Simulation summary

Zr₅BSb₃ (P6₃/mcm, no. 193), (101̄0)-oriented surface / BEEF-vdW, on RPBE's structures / H adsorption energy (BEEF-vdW): -0.76 eV / ΔE_OH* (BEEF-vdW): -2.02 eV / ΔΔE_ads(H − OH) from DFT with BEEF-vdW: 1.26 eV
CdI2-type zirconium diselenide / rev-vdW-DF2 / net magnetization: 0.0 Bohr magnetons per atom
Nd₃Ni₂Sn₇ (Cmmm, no. 65), (151)-oriented surface, spin polarization neglected / DFT (r2SCAN) / surface energy σ: 0.8 J/m^2
Mg₂HfTa₃N₆ (P6₃/mcm, no. 193), (112̄0)-oriented surface / DFT (r2SCAN) / surface energy σ: 2.2 J/m^2
Zr₂AsTe₂ (R3̄m, no. 166) / vdW-DF3-opt2 / crystal density: 6.66 g/cc / energy above the convex hull of competing phases: -26 meV atom⁻¹ / density of states at the Fermi level: 0.40 per eV per atom
Ho₂Pd₂Pb (Cmmm, no. 65) / DFT (r2SCAN) / incompressibility: 84 GPa
Ca₂AuSi₂ (C2/m, no. 12) / DFT (r2SCAN) / net magnetization: 0.0 Bohr magnetons per atom
AuBi₂ (Pa3̄, no. 205), neutral V_Bi center, Bi-rich chemical potentials / DFT (r2SCAN) / E_f: 1.0 eV
TiSn9O20 (C2/m), (10-1) surface / DFT (r2SCAN) / surface energy σ: 1.2 J/m^2
Pd₂SnSb (P6̄m2, no. 187), (101̄0)-oriented surface / RPBE / RPBE molecular adsorption energy of O₂: -0.64 eV
AgCu₂PS₄ (Pmn2₁, no. 31) / DFT (r2SCAN) / formation energy per atom: -0.3 eV per atom
InNb₃O₉ (P2₁/m, no. 11), (102̄)-oriented surface / DFT (r2SCAN) / IP: 7.3 eV